{"formula": "Mg4P6As12S", "sg": "I-43m", "xc": "Hartree-Fock", "volume [Å³/atom]": 27.2}
{"formula": "Heusler MnPd2In", "case": "at 5 GPa", "xc": "rVV10+SOC", "magnetic moment [μB/atom]": 1.01}
{"formula": "Pb2CdSn3Te6", "sg": "C2/m", "xc": "PET-MAD-S 1.6 (machine-learned potential)", "remark": "without LO-TO splitting", "highest zone-center phonon [cm-1]": 112}
{"formula": "ordered In0.5Ga0.5P0.25Sb0.75", "sg": "P3m1", "case": "+0.8% strain applied along the [0001] axis", "xc": "PET-OMAD-S (machine-learned potential)", "lowest optical phonon at the zone centre (negative if imaginary) [cm⁻¹]": 27.34}